DFT results

| compound | space group | system | theory | result | experiment |
|---|---|---|---|---|---|
| Zr2N2Se | P-3m1, no. 164 | - | DFT (r2SCAN) | ρ 6.26 g/cm3; ΔE vs. competing phases 13 meV atom⁻¹; energy of cohesion 6.58 eV atom⁻¹ | - |
| NaYSi | Cmcm, no. 63 | - | r²SCAN+rVV10 | ρ 2.97 g/cm3; energy of cohesion 3.84 eV atom⁻¹; DOS at the Fermi level 0.443 per eV per atom | - |
| Y3O4I | Cmcm | - | DFT (r2SCAN) | ρ 5.32 g/cm3; ΔE vs. competing phases 21 meV atom⁻¹; energy of cohesion 6.65 eV atom⁻¹ | - |
| Tl2MoO6 | I-42m, no. 121 | - | r²SCAN+U | ρ 7.90 g/cm3; ΔE vs. competing phases 52 meV atom⁻¹ | - |
| YCu2 | P6/mmm, no. 191 | - | DFT (PBE) | ρ 6.44 g/cm3; ΔE vs. competing phases 10 meV atom⁻¹; energy of cohesion 4.01 eV atom⁻¹; DOS at the Fermi level 0.55 per eV per atom | - |
| RbLaO2 | P63/mmc, no. 194 | - | DFT (r2SCAN) | ρ 5.39 g/cm3; ΔE vs. competing phases -100 meV atom⁻¹; energy of cohesion 5.41 eV atom⁻¹ | - |
| Ca3Al2Ge2 | Immm, no. 71 | - | DFT (PBE) | ρ 3.02 g/cm3; ΔE vs. competing phases -3 meV atom⁻¹; energy of cohesion 3.39 eV atom⁻¹; DOS at the Fermi level 0.26 per eV per atom | - |
| Pb6BeI14 | R3, no. 146 | spin-unpolarized | rev-vdW-DF2 | ρ 5.68 g/cm3 | - |
| LiRhSe2 | R-3m, no. 166 | - | DFT (r2SCAN) | ρ 6.04 g/cm3; ΔE vs. competing phases 56 meV atom⁻¹; energy of cohesion 3.83 eV atom⁻¹ | - |
| ZrMnFeSi2 | I-4m2 | - | DFT (r2SCAN) | ρ 5.96 g/cm3; ΔE vs. competing phases -1 meV atom⁻¹; energy of cohesion 5.19 eV atom⁻¹; DOS at the Fermi level 0.45 per eV per atom | - |
| cubic CuIr2S4 | - | - | DFT (r2SCAN) | ρ 8.00 g/cm3; ΔE vs. competing phases -42 meV atom⁻¹; energy of cohesion 4.77 eV atom⁻¹; DOS at the Fermi level 0.56 per eV per atom | density 7.84 g/cm³ (cuproiridisite) |
| LiRaPt2Al2 | Cmmm, no. 65 | - | r²SCAN+rVV10 | ρ 8.83 g/cm3; ΔE vs. competing phases 190 meV atom⁻¹; energy of cohesion 4.49 eV atom⁻¹; DOS at the Fermi level 0.52 per eV per atom | - |